* cadmium diarsenide in I4122: optB86b-vdW net magnetic moment μ 0.00 Bohr magnetons per atom
* Pr2Dy3Si4(001) slab in P21/c: r²SCAN surface energy γ 1.12 J/m2
* Cu3Zn2Al in Cmmm: linear response in r2SCAN electron-phonon coupling parameter λel-ph 0.27
* chalcopyrite ZnGeSb2: r²SCAN heat of formation -0.06 eV atom⁻¹
* TbMoFe11 in Imm2: r²SCAN (remark: 4f moments left out) highest magnetic moment on any atom 2.95 Bohr magnetons, saturation magnetisation μ_0M_s 1.74 T, abs((N_↑ − N_↓)/(N_↑ + N_↓)) at EF 4 %, energy gain of the FM state over the most stable alternative spin configuration 63 meV per magnetic atom
* chalcopyrite InGaP2 in I-42d, wavelength: 10600: crystal optics for second-harmonic generation (r2SCAN+rVV10's bands, shifted to HSE06's gap) birefringence Δn at 10600 nm 0.023, min. phase-matched λ2ω 2046 nm
* Y3AuAl3 in C2/m: r²SCAN volume per atom 23.4 A^3/atom
* ZnBe2Te3(100) slab in Imm2: r2SCAN+rVV10 ionization potential 5.49 eV
* tetragonal strontium nickel tungstate: r²SCAN shear modulus 60 GPa, modulus of elasticity in tension 159 GPa
* Hf4N3 in R-3m: r²SCAN density ρ 13.58 g cm⁻³, cohesive energy Ec 7.44 eV atom⁻¹, Fermi-level density of states 0.295 per eV per atom
* LaGaOSe2 in Pca21: DD-RSH-CAM with spin-orbit coupling calculated excess of the smallest direct bandgap over the fundamental bandgap at the DD-RSH-CAM level 0.00 eV
* Y2SnSe in R-3m: r²SCAN calculated E_gap 0.00 eV
* LuInO3 in P63cm: r²SCAN volume per atom 13.5 A^3/atom
* Ba2EuNbO6 in C2/m: r²SCAN density ρ 6.61 g cm⁻³, energy relative to competing phases -44 meV/atom, cohesive energy Ec 6.16 eV atom⁻¹; vs measured: Ba2EuNbO6 (Fm-3m): density 6.75 g/cm³
* BaIn2Sb4 in Pnma: HSE06 minimum direct CB1–CB2 splitting near the CBM (HSE06, up to 5 eV) 0.00 eV
* α-samarium sesquisulfide: r²SCAN (remark: 4f levels left out) calculated E_gap 1.06 eV; vs measured: band gap 1.71 eV (orthorhombic)
* Ca2HgSe3 in Cc: G0W0 with spin-orbit coupling calculated E_gap 2.91 eV
* Sc3AlO6 in Cmc21, temperature: 300: PBEsol phonon contribution to the thermal conductivity along c at 300 K (Peierls–Boltzmann equation, GGA-PBEsol) 5.61 W m-1 K-1
* Gd3Co3Ga in Cmcm: r²SCAN net magnetic moment μ 2.70 Bohr magnetons per atom
* wolframite-type ScNbO4 in P2/c, gap: G0W0, wavelength: 193, period: 100, width: 30, height: 150: Meep, on r2SCAN with the gap of G0W0@r2SCAN WGP extinction ratio at 193 nm 34.6 dB, wire-grid transmittance T at λ = 193 nm 12 %
* Zr3NiH in Cmcm: r²SCAN bulk elastic modulus 121 GPa
* AgCd2AlTe4 in I-4, (103) surface: r2SCAN+rVV10 surface energy γ 0.48 J/m2
* Bi2ScS4Br in P21/m: r2SCAN+rVV10 density ρ 5.34 g cm⁻³, energy relative to competing phases 40 meV/atom, cohesive energy Ec 3.93 eV atom⁻¹
* Ni2V2O7 in P21/c: r2SCAN+U, quasi-harmonic to first order r2SCAN+U mean linear CTE at 300 K 6.7 ppm/°C, average linear CTE (300–1000 K, r2SCAN+U) 8.1 ppm/°C, average Grüneisen parameter at 300 K (r2SCAN+U) 0.86, αK_T at 300 K from r²SCAN+U 2.29 MPa/K
* Co2NiGe2 in Pmma: revTPSS calculated E_gap 0.00 eV
* Fe3Ir in Fm-3m: PBEsol average transport spin polarization P (phonon scattering only) 36 %, highest spin polarisation of the phonon-limited conductivity along any direction 36 %, unsigned mean current spin polarisation with phonon scattering alone 36 %, phonon-limited electrical resistivity at 300 K in the lowest-resistivity direction 18.13 micro-ohm cm
* ZnBeTe2 in I-42d: r2SCANh, of the electrons alone, at long wavelengths optical birefringence 0.025, optical refractive index 2.660
* ordered Ga0.75Al0.25P in I-42m: HSE06 calculated Eg^dir 2.29 eV
* monoclinic LuAM: r2SCAN0 calculated Eg^dir 6.93 eV, density ρ 7.76 g cm⁻³, energy relative to competing phases 37 meV/atom
* barium pyroarsenate in P-1: r²SCAN net magnetic moment μ 0.00 Bohr magnetons per atom
* Sr3AlO4F in I4/mcm, element: F, hole: whole: r2SCAN, with a whole hole first inflection point of the F K-edge with a full core hole 689.2 eV, photon energy of the first F K-edge NEXAFS peak (FCH) 689.8 eV, absorption cross-section at the first F K-edge peak with a full core hole 1.011 Mb, F K-edge XANES main peak position with a full core hole 689.8 eV
* CuAsS2 in Pnma: HSE06+D3 volume per atom 18.0 A^3/atom